1. shorted metal-ferroelectric-metal structure of Pca2_1 Hf0.5Zr0.5O2(001) with W(110) as top and bottom electrodes, 8-cation-plane ordered film, bcc W strained to the film lattice, abrupt single-domain model, cubic fluorite as the zero of polarization, at the top interface every outermost cation replaced by Nb and 1/2 O added for each, P directed away from the top interface: PBEsol on r2SCAN+rVV10 geometries (remark: not checked against measurements) electric field in the film perpendicular to the interfaces (positive in the polarisation direction) 1.5 MV/cm
2. SrVO3(001)/Pca2_1-ZrO2(001)/SrVO3(001) heterostructure in short circuit with SrO electrode termination at both interfaces, cation-plane thickness 8, cubic SrVO3 perovskite electrodes strained to the film, idealized abrupt single-domain model, P measured from cubic fluorite: PBEsol in Quantum ESPRESSO on r2SCAN+rVV10 geometries (remark: not checked against measurements; the electrode is strained by up to 6.3%; sensitive to spin) electric field in the film perpendicular to the interfaces (positive in the polarisation direction) 3.3 MV/cm
3. orthorhombic (Pca2_1) Hf0.5Zr0.5O2(001) ferroelectric capacitor with Ta-terminated TaN(111) electrodes at zero bias, thickness 8 cation planes, ordered alloy, NaCl-type TaN strained to the film, abrupt single-domain model, cubic fluorite as the polarization reference, top interface with 1/2 additional N per outermost cation, polarization up (toward the top): PBEsol on r2SCAN+rVV10 geometries (remark: not checked against measurements; an electrode reconstructed; the film became distorted at an interface) electric field in the film perpendicular to the interfaces (positive in the polarisation direction) -0.8 MV/cm
4. a shorted capacitor of polar (Pca21) Hf0.5Zr0.5O2 (001) between N-ended TiN(111) electrodes, 8 cation planes thick, ordered alloy, rock-salt TiN strained to fit the film, abrupt single-domain model, polarization counted from cubic fluorite, with 1/2 H added for each outermost cation at its top interface, polarized toward the top interface: RPBE on r2SCAN+rVV10 geometries (remark: not checked against measurements; an electrode reconstructed) electric field in the film perpendicular to the interfaces (positive in the polarisation direction) 7.2 MV/cm
5. orthorhombic (Pca2_1) Hf0.5Zr0.5O2(001) ferroelectric capacitor with O-terminated IrO2(100) electrodes at zero bias, 8 cation planes thick, ordered alloy, rutile IrO2 strained to fit the film, abrupt single-domain model, polarization counted from cubic fluorite, with 1 O removed for each outermost cation at its top interface, polarized toward the top interface: LDA on r2SCAN+rVV10 geometries (remark: not checked against measurements; some inner layers became tetragonal or distorted; an electrode reconstructed) electric field in the film perpendicular to the interfaces (positive in the polarisation direction) -9.8 MV/cm
6. metal–ferroelectric–metal stack (P4mm KNbO3 (001) film, RuAl (001) electrodes with Ru termination, short-circuited), 16-cation-plane film, NbO2-terminated at the bottom and KO-terminated at the top, RuAl (CsCl type) strained to the film in-plane lattice, sharp interfaces, single domain, polarization down, away from the top electrode: TASK on r2SCAN+rVV10 geometries (remark: not checked against measurements; the electrode is strained by up to 5.8%; sensitive to the k-mesh; carriers spilled into the film in r2SCAN+rVV10, so barriers and fields reflect a pinned band edge, not the interface) electric field in the film perpendicular to the interfaces (positive in the polarisation direction) -2.0 MV/cm
7. shorted PbTiO3-based FeCAP (P4mm phase, (001) orientation) with Al(001) electrodes, 16-cation-plane film, TiO2-terminated at the bottom and PbO-terminated at the top, Al (fcc) strained to the film in-plane lattice, sharp interfaces, single domain, polarization up, toward the top electrode: RPBE on r2SCAN+rVV10 geometries (remark: not checked against measurements; carriers spilled into the film in r2SCAN+rVV10, so barriers and fields reflect a pinned band edge, not the interface) electric field in the film perpendicular to the interfaces (positive in the polarisation direction) 1.3 MV/cm
8. a shorted capacitor of tetragonal (P4mm) PbZr0.5Ti0.5O3 (001) between Rh(001) electrodes, 17 cation planes thick, ending in PbO, ordered alloy, fcc Rh strained to fit the film, single domain: TASK on r2SCAN+rVV10 geometries (remark: not checked against measurements; the electrode is strained by up to 6.0%; an interface reacted) electric field in the film perpendicular to the interfaces (positive in the polarisation direction) 0.2 MV/cm
9. a shorted capacitor of polar (Pca21) Hf0.5Zr0.5O2 (111) between Ir(111) electrodes, 6 cation planes thick, ordered alloy, fcc Ir strained to fit the film, abrupt single-domain model, polarization counted from cubic fluorite, with 1/2 O removed and 1/2 F added for each outermost cation at its top interface, polarized toward the top interface: LDA on r2SCAN+rVV10 geometries (remark: not checked against measurements) electric field in the film perpendicular to the interfaces (positive in the polarisation direction) -0.2 MV/cm
10. shorted metal-ferroelectric-metal structure of Pca2_1 Hf0.5Zr0.5O2(001) with Mo(110) as top and bottom electrodes, 8 cation planes thick, ordered alloy, bcc Mo strained to fit the film, abrupt single-domain model, polarization counted from cubic fluorite, with 1/6 O removed for each outermost cation at its top interface, polarized toward the top interface: PBEsol on r2SCAN+rVV10 geometries (remark: not checked against measurements) electric field in the film perpendicular to the interfaces (positive in the polarisation direction) 0.3 MV/cm
11. short-circuited Al(111)/wurtzite Al0.86B0.14N(0001)/Al(111) capacitor, film: 8 cation layers, single domain, alloy ordering: zigzag minority-cation chains, electrodes: FCC Al strained to film, interfaces: abrupt: LDA on r2SCAN+rVV10 geometries (remark: not checked against measurements; the electrode is strained by up to 5.2%; an electrode reconstructed) electric field in the film perpendicular to the interfaces (positive in the polarisation direction) 0.1 MV/cm
12. shorted metal-ferroelectric-metal structure of Pca2_1 HfO2(001) with Mo(110) as top and bottom electrodes, 8 cation planes thick, bcc Mo strained to fit the film, abrupt single-domain model, polarization counted from cubic fluorite, with 1 O removed for each outermost cation at its top interface, polarized toward the top interface: LDA on r2SCAN+rVV10 geometries (remark: not checked against measurements) electric field in the film perpendicular to the interfaces (positive in the polarisation direction) -5.1 MV/cm
13. a shorted capacitor of polar (Pca21) Hf0.5Zr0.5O2 (001) between O-ended RuO2(100) electrodes, 8 cation planes thick, ordered alloy, rutile RuO2 strained to fit the film, abrupt single-domain model, polarization counted from cubic fluorite, with 1/2 O removed and 1/2 N added for each outermost cation at its top interface, polarized away from the top interface: r2SCAN+rVV10 (remark: not checked against measurements; an electrode reconstructed; sensitive to spin) electric field in the film perpendicular to the interfaces (positive in the polarisation direction) -5.6 MV/cm
14. shorted capacitor of wurtzite Al0.67Sc0.33N (0001) on Pt(111) and under W(110), 8 cation planes thick, ordered alloy with zigzag chains of the rarer cation, fcc Pt and bcc W strained to fit the film, abrupt single-domain model, polarized away from the top interface: RPBE on r2SCAN+rVV10 geometries (remark: not checked against measurements; an electrode reconstructed) electric field in the film perpendicular to the interfaces (positive in the polarisation direction) 6.4 MV/cm
15. a shorted capacitor of wurtzite Al0.67Sc0.33N (0001) between Mo(110) electrodes, 8 cation planes thick, ordered alloy with zigzag chains of the rarer cation, bcc Mo strained to fit the film, single domain, with Si in place of all the outermost cations at its top interface, polarized away from the top interface: TASK on r2SCAN+rVV10 geometries (remark: not checked against measurements; an interface reacted) electric field in the film perpendicular to the interfaces (positive in the polarisation direction) 2.8 MV/cm